DFT results

When an O atom (neighbours Zn at 1.94 Å (which has 3 O), Ga at 1.94 Å (4 O), Ga at 1.97 Å (4 O), Zn at 2.37 Å (4 O); 2.0 Å from the defect) at an O vacancy (charge +2; the missing O was bonded to 2 Ga and 1 Zn; nearest metals Ga at 1.6 Å, Ga at 2.0 Å, Zn at 2.4 Å, Ga at 3.3 Å and Zn at 3.3 Å) in amorphous mixed oxide of indium, gallium and zinc in the atomic proportions 1:3:6 is calculated with r²SCAN (remark: such values missed their lab check; a learned potential made the glass; includes a lasting rearrangement of the glass), the C_Q(¹⁷O) is -4.46 MHz and the η$_Q$ is 0.88. We ran r²SCAN on an O atom (bonded to 2 In and 1 Ga at 1.87 to 2.20 Å) in amorphous mixed oxide of indium, gallium and zinc in the atomic proportions 3:2:1 (pristine structure from quench run 7) (remark: such values missed their lab check; a learned potential made the glass) and found that its C_Q(¹⁷O) is 4.77 MHz and its η$_Q$ is 0.25. We ran r²SCAN on an O atom (bonded to 4 In; 3.87 Å from the defect) at interstitial H (charge +1; as a hydroxyl; nearest metals In at 2.5 Å, In at 2.6 Å, In at 2.8 Å, Ga at 2.8 Å and In at 3.1 Å) in a-InGaO (In:Ga = 2:1) (remark: such values missed their lab check; a learned potential made the glass) and found that its C_Q(¹⁷O) is -2.80 MHz and its η$_Q$ is 0.36. We ran HSE06 on r2SCAN geometries on an O atom (bonded to 3 Ga and 1 Zn; to 2 Ga and 2 Zn without the defect; 2.28 Å from the defect) at an O vacancy (charge +2; the missing O was bonded to 2 Ga and 1 Zn; nearest metals Ga at 2.0 Å, Ga at 2.1 Å, Zn at 2.1 Å, Ga at 2.2 Å and Ga at 3.2 Å) in a-GaZnO (Ga:Zn = 1:1) (remark: such values missed their lab check; a learned potential made the glass; includes a lasting rearrangement of the glass; the sign means little, as η is near 1) and found that its C_Q(¹⁷O) is -3.42 MHz. When an O atom (bonded to 1 In and 3 Ga; 3.38 Å from the defect) at an O vacancy (charge +2; the missing O was bonded to 2 In and 2 Ga; nearest metals In at 2.0 Å, Ga at 2.3 Å, Ga at 2.4 Å, In at 2.5 Å and In at 3.5 Å) in a-InGaO (In:Ga = 1:2) is calculated with r²SCAN (remark: such values missed their lab check; a learned potential made the glass), the C_Q(¹⁷O) is 1.57 MHz and the η$_Q$ is 0.37. We ran LAK on r2SCAN geometries on an O atom (bonded to 1 In and 2 Zn; 3.26 Å from the defect) at interstitial H (charge +1; as a hydroxyl; nearest metals Zn at 2.4 Å, In at 2.6 Å, Zn at 2.8 Å, In at 2.9 Å and In at 2.9 Å) in a-InZnO (In:Zn = 2:1) (remark: such values missed their lab check; a learned potential made the glass) and found that its C_Q(¹⁷O) is -1.80 MHz. When an O atom (bonded to 1 In and 3 Zn; 3.25 Å from the defect) at an O vacancy (charge 0; the missing O was bonded to 2 In and 2 Zn; nearest metals In at 1.5 Å, Zn at 1.9 Å, Zn at 2.4 Å, In at 2.5 Å and Zn at 2.9 Å) in a-InZnO (In:Zn = 1:2) is calculated with LAK on r2SCAN geometries (remark: such values missed their lab check; a learned potential made the glass; includes a lasting rearrangement of the glass), the C_Q(¹⁷O) is 2.97 MHz. When an O atom (bonded to 2 In and 1 Ga; 3.01 Å from the defect) at interstitial H (charge -1; as a hydroxyl; nearest metals Ga at 2.5 Å, In at 2.7 Å, Ga at 2.9 Å, In at 2.9 Å and Ga at 3.1 Å) in amorphous mixed oxide of indium, gallium and zinc in the atomic proportions 2:3:1 is calculated with HSE06 on r2SCAN geometries (remark: such values missed their lab check; a learned potential made the glass; metals trap two of the electrons, and in HSE06 such forms are almost never as stable as charge +1; the sign means little, as η is near 1), the C_Q(¹⁷O) is -4.40 MHz. When an O atom (bonded to 4 Zn; 3.64 Å from the defect) at an O vacancy holding one H (charge -1; as H on metal; the missing O was bonded to 1 In, 1 Ga and 2 Zn; nearest metals In at 1.6 Å, Ga at 1.6 Å, Zn at 2.5 Å, Ga at 2.9 Å and Zn at 2.9 Å) in amorphous mixed oxide of indium, gallium and zinc in the atomic proportions 1:1:2 is calculated with r²SCAN (remark: such values missed their lab check; a learned potential made the glass; metals trap two of the electrons, and in HSE06 such forms are almost never as stable as charge +1), the C_Q(¹⁷O) is 3.12 MHz and the η$_Q$ is 0.72. We ran LAK on r2SCAN geometries on an O atom (bonded to 3 In and 1 Zn; 3.98 Å from the defect) (the lower in coupling of 2 such) at interstitial H (charge +1; as a hydroxyl; nearest metals In at 2.6 Å, In at 2.7 Å, In at 2.7 Å, In at 2.8 Å and In at 2.8 Å) in a-InZnO (In:Zn = 5:1) (remark: such values missed their lab check; a learned potential made the glass) and found that its C_Q(¹⁷O) is 2.23 MHz. We ran HSE06 on r2SCAN geometries on an O atom (bonded to 1 In and 3 Ga at 1.86 to 2.39 Å) in a-InGaO (In:Ga = 1:5) (pristine structure from quench run 4) (remark: such values missed their lab check; a learned potential made the glass) and found that its C_Q(¹⁷O) is 3.78 MHz. When an O atom (bonded to 3 Ga and 1 Zn; to 2 Ga and 1 Zn without the defect; 2.79 Å from the defect) at an O vacancy holding one H (charge -1; as H on metal; the missing O was bonded to 3 Ga; nearest metals Ga at 1.2 Å, Ga at 1.8 Å, Ga at 2.8 Å, Ga at 2.9 Å and Zn at 3.5 Å) in a-GaZnO (Ga:Zn = 2:1) is calculated with LAK on r2SCAN geometries (remark: such values missed their lab check; a learned potential made the glass; metals trap two of the electrons), the C_Q(¹⁷O) is -1.25 MHz. When an O atom (bonded to 3 Ga; 3.19 Å from the defect) at an O vacancy holding two H (charge 0; as two H on metals; the missing O was bonded to 3 Ga; nearest metals Ga at 1.7 Å, Ga at 1.9 Å, Ga at 2.1 Å, Zn at 2.9 Å and Ga at 3.0 Å) in amorphous Ga-Zn oxide (Ga:Zn = 5:1) is calculated with LAK on r2SCAN geometries (remark: such values missed their lab check; a learned potential made the glass), the C_Q(¹⁷O) is 5.56 MHz. We ran HSE06 on r2SCAN geometries on an O atom (bonded to 1 In, 1 Ga and 1 Zn; 2.69 Å from the defect) at an O vacancy (charge +2; the missing O was bonded to 3 In; nearest metals In at 2.1 Å, In at 2.2 Å, In at 2.4 Å, Ga at 3.2 Å and In at 3.3 Å) in InGaZnO$_4$ in the amorphous phase (remark: such values missed their lab check; a learned potential made the glass) and found that its C_Q(¹⁷O) is 4.63 MHz. We ran r²SCAN on an O atom (bonded to 1 In and 2 Ga; 2.78 Å from the defect) at an O vacancy (charge +2; the missing O was bonded to 1 In and 2 Ga; nearest metals Ga at 2.1 Å, In at 2.1 Å, Ga at 2.6 Å, Ga at 3.0 Å and In at 3.5 Å) in amorphous In-Ga-Zn oxide (In:Ga:Zn = 1:4:1) (remark: such values missed their lab check; a learned potential made the glass) and found that its C_Q(¹⁷O) is 4.46 MHz and its η$_Q$ is 0.56. When an O atom (bonded to 3 Ga; 2.56 Å from the defect) at an O vacancy holding two H (charge +2; as one H on metal and a hydroxyl; the missing O was bonded to 3 Ga; nearest metals Ga at 1.9 Å, Ga at 2.3 Å, Ga at 2.5 Å, Ga at 2.7 Å and Ga at 2.9 Å) in Ga$_2$O$_3$ in the amorphous phase is calculated with LAK on r2SCAN geometries (remark: such values missed their lab check; a learned potential made the glass), the C_Q(¹⁷O) is 4.80 MHz. When an O atom (bonded to 2 In and 2 Zn; 3.61 Å from the defect) at interstitial H (charge +1; as a hydroxyl; nearest metals Ga at 2.2 Å, Zn at 2.4 Å, Zn at 2.6 Å, Ga at 2.9 Å and In at 2.9 Å) in amorphous mixed oxide of indium, gallium and zinc in the atomic proportions 2:1:3 is calculated with r²SCAN (remark: such values missed their lab check; a learned potential made the glass), the C_Q(¹⁷O) is 3.09 MHz and the η$_Q$ is 0.36. When an O atom (neighbours Ga at 1.85 Å (which has 4 O), Ga at 1.87 Å (4 O), In at 2.12 Å (5 O); 2.42 Å from the defect) at an O vacancy (charge +2; the missing O was bonded to 2 In and 1 Ga; nearest metals Ga at 2.1 Å, In at 2.2 Å, In at 2.3 Å, In at 3.2 Å and Zn at 3.3 Å) in amorphous mixed oxide of indium, gallium and zinc in the atomic proportions 3:1:1 is calculated with r²SCAN (remark: such values missed their lab check; a learned potential made the glass; includes a lasting rearrangement of the glass), the C_Q(¹⁷O) is 5.08 MHz and the η$_Q$ is 0.08. We ran HSE06 on r2SCAN geometries on an O atom (of a hydroxyl; neighbours In at 2.17 Å (which has 4 O), In at 2.19 Å (6 O); H at 0.975 Å; 0.97 Å from the defect) at interstitial H (charge -1; as a hydroxyl; nearest metals In at 2.5 Å, In at 2.6 Å, In at 2.7 Å, In at 2.9 Å and In at 3.0 Å) in amorphous In2O3 (remark: such values missed their lab check; a learned potential made the glass; it may ionize in a larger cell; metals trap two of the electrons, and in HSE06 such forms are almost never as stable as charge +1) and found that its C_Q(¹⁷O) is -5.60 MHz and its η$_Q$ is 0.28. When an O atom (bonded to 4 In; 3.41 Å from the defect) at an O vacancy (charge 0; the missing O was bonded to 4 In; nearest metals In at 1.6 Å, In at 1.9 Å, In at 2.0 Å, In at 2.7 Å and In at 3.6 Å) in amorphous In-Ga-Zn oxide (In:Ga:Zn = 4:1:1) is calculated with r²SCAN (remark: such values missed their lab check; a learned potential made the glass), the C_Q(¹⁷O) is 3.56 MHz and the η$_Q$ is 0.51. We ran r²SCAN on an O atom (bonded to 2 Ga and 1 Zn at 1.82 to 1.95 Å) in a-GaZnO (Ga:Zn = 1:2) (pristine structure from quench run 6) (remark: such values missed their lab check; a learned potential made the glass) and found that its C_Q(¹⁷O) is 4.87 MHz and its η$_Q$ is 0.79. We ran LAK on r2SCAN geometries on an O atom (bonded to 1 In, 1 Ga and 1 Zn; 3.88 Å from the defect) at interstitial H (charge -1; as a hydroxyl; nearest metals Ga at 2.3 Å, In at 2.6 Å, In at 2.8 Å, In at 2.8 Å and Ga at 3.0 Å) in amorphous mixed oxide of indium, gallium and zinc in the atomic proportions 3:1:2 (remark: such values missed their lab check; a learned potential made the glass; it may ionize in a larger cell; metals trap two of the electrons, and in HSE06 such forms are almost never as stable as charge +1) and found that its C_Q(¹⁷O) is 4.37 MHz.